Computed values

When HfTiZr2Co2Si4 (No. 21) is calculated with SevenNet-l3i5 (machine-learned potential), the enthalpy of formation is -0.65 eV per atom.
We ran AM05 on TiRu2RhAl2 (No. 99) and found that its computed band gap is 0.00 eV.
When a neutral Rh vacancy in Rh2Cd5 (Pbam) (28-atom cell, Rh-rich) is calculated with PET-OMat-S (machine-learned potential), the E_f is 0.79 eV.
We ran PET-MAD-S 1.6 (machine-learned potential) on a (010)-oriented surface of Sr2Ag2In (No. 15) (6.1 Å film) and found that its specific surface energy is 0.70 J/m^2.
When a neutral Rb vacancy in RbK2Ag3Sb2 (R-3m) (32-atom cell, from the pure elements) is calculated with PET-OMat-S (machine-learned potential), the E_f is 1.24 eV.
We ran WC on the H_{i}^{0} defect in SrPdF6 (No. 148) (32-atom cell) and found that its total spin magnetic moment of the cell is 1 μB and its maximum spin magnetic moment on a single atom is 0.654 μB.
When MgIrGe (No. 189) is calculated with DFT-PBEsol, the atomic volume is 15.8 Å3/atom.
When the Si_{Sb} defect in BaZn2Sb2 (No. 139) (1 in 10) is calculated with WC, the electronic DOS in a window of about ±0.4 eV centered on the Fermi energy is 0.250 states/eV per atom.
When a (101)-oriented surface of Ba2Cu3BiO6 (No. 123) (11.0 Å film) is calculated with DFT-PBEsol, the computed band gap is 0.00 eV.
We ran r2SCAN+SOC on the Hg_{In} defect (site 4 of 4) in Ca2LaIn9 (No. 123) (1 in 18) and found that its electronic DOS in a window of about ±0.4 eV centered on the Fermi energy is 0.472 states/eV per atom.
We ran DFT-r2SCAN on RhPtGe (No. 216) and found that its electronic DOS in a window of about ±0.4 eV centered on the Fermi energy is 0.364 states/eV per atom.
When the Cd_{i}^{0} defect in Cd5HgSSe5 (No. 146) (24-atom cell, from the pure elements) is calculated with SevenNet-0 (machine-learned potential), the E_f is 0.82 eV.